non-crystalline InGaZnO4, In atom (neighbours O at 2.08, 2.19, 2.21, 2.22, 2.30 and 2.33 Å; nearest metal Ga at 2.96 Å; 6.39 Å from the defect) at an O vacancy holding one H (charge 0; as H on metal; the missing O was bonded to 1 In and 3 Zn; nearest metals Zn at 1.7 Å, Zn at 1.9 Å, Zn at 2.6 Å, In at 2.7 Å and Ga at 3.2 Å) / HSE06 on r2SCAN geometries (remark: a learned potential made the glass; this form is never the stable one in HSE06) / local s spin magnetization inside the PAW sphere: 0.001 electrons / spin-up minus spin-down p occupancy of the atom's PAW sphere: 0.000 electrons / d spin density integrated over the atom's PAW sphere: 0.000 electrons